Formula	Space group	Case	Functional	Remark	Substitutional energy [eV]
MoHfGe	P31m	W-on-Hf substitution (WHf), substituted fraction x = 1/9	PBEsol	-	1.54
SnGa3Au4Ca2	C222	Cu-on-Au substitution (CuAu) (site 3 of 3), substituted fraction x = 1/12	PBEsol	-	0.58
InNbO4	P2/c	Gd substituting for Nb, 1 in 4	SevenNet-0 (machine-learned potential)	-	2.73
Sc10Ge3Te3	P31m	As-on-Ge substitution (AsGe), substituted fraction x = 1/9	r2SCAN	-	-0.73
CoHfSi	Pnma	Ag-on-Hf substitution (AgHf), substituted fraction x = 1/8	PBEsol	-	2.59
InPd5Ge	P4/mmm	Zn-on-Pd substitution (ZnPd) (12-fold site), substituted fraction x = 1/20	r2SCAN	-	-0.14
TaMoN	P4/nmm	Cd substituting for Ta, 1 in 8	PBEsol	-	3.78
CoAgAl3	P3m1	Sn substituting for Al (8-fold site), 1 in 18	GAM	-	-0.27
ordered Hf0.5Zr0.25Ti0.25Se2	C2/m	Bi-on-Hf substitution (BiHf), substituted fraction x = 1/8	LDA	doubtful: it includes the strain energy of another functional's geometry	3.55
ordered In0.75Ga0.25Se0.75S0.25	-	Sn-on-Ga substitution (SnGa) in a sheet, substituted fraction x = 1/4	r2SCAN+rVV10	doubtful	1.45
stannite Cu2CdGeSe4	I-42m	Ta substituting for Cd, 1 in 4	SCAN+rVV10	doubtful: it includes the strain energy of another functional's geometry	1.49
PdPt3S4	P42/m	I substituting for S, 1 in 16	MACE-MPA-0 (machine-learned potential)	-	1.63
Pd4Ag5Sn3	P3m1	Cd substituting for Ag (site 2 of 5), 1 in 20	SevenNet-0 (machine-learned potential)	-	-0.18
ScAu5	P-62m	Cd substituting for Au (next to 10 Au and 2 Sc), 1 in 30	r2SCAN	-	-0.31
GeSb4Se7	P-3m1	Te-on-Se substitution (TeSe) (site 3 of 4), substituted fraction x = 1/28	MACE-MPA-0 (machine-learned potential)	doubtful: it includes the strain energy of another functional's geometry	0.19
SrPt2In2	P-1	Ga substituting for In (4-fold site), 1 in 12	HSE06	doubtful: it includes the strain energy of another functional's geometry	-0.14
Si2CGe	Pmm2	Sn-on-Si substitution (SnSi) (site 6 of 6), substituted fraction x = 1/24	LDA	doubtful: it includes the strain energy of another functional's geometry	1.24
Al9CaSr2	R-3m	Y-on-Sr substitution (YSr), substituted fraction x = 1/8	PBEsol	-	-0.53
SnCdS2	P4/mmm	Ga-on-Sn substitution (GaSn), substituted fraction x = 1/8	vdW-DF-C09	-	0.06
epsilon-TiO	-	Lu-on-Ti substitution (LuTi) (3-fold site), substituted fraction x = 1/18	PBEsol	-	0.28
ordered Mg0.25Zn0.75Se0.75Te0.25	R3m	Cu-on-Zn substitution (CuZn) (site 3 of 3), substituted fraction x = 1/12	SevenNet-l3i5 (machine-learned potential)	-	0.99
HgPdLa	P31m	Co-on-Pd substitution (CoPd) (next to 6 Hg and 3 La), substituted fraction x = 1/9	r2SCAN+rVV10	-	1.87
Al3Zr2Hf2	P6/mmm	Ta-on-Zr substitution (TaZr), substituted fraction x = 1/12	WC	doubtful: it includes the strain energy of another functional's geometry	0.78
Al3WHf2	R-3m	Sn-on-Al substitution (SnAl), substituted fraction x = 1/12	PBEsol	-	0.68